Ti2WMoS8 (Imm2, #44), neutral H_i defect, 24-atom simulation cell; rVV10 (remark: doubtful: the average over energy may be far from the value at the Fermi level itself, and can even change the other way); density of states within about 0.4 eV of the Fermi energy: 0.290 states/eV per atom